First-principles data

When a Cl_i center in zinc-blende ZnS is calculated with DD-RSH-CAM, the shortest Cl–S bond length, q = +1 is 2.07 Å and the shortest Cl–Zn bond length, q = -1 is 2.34 Å.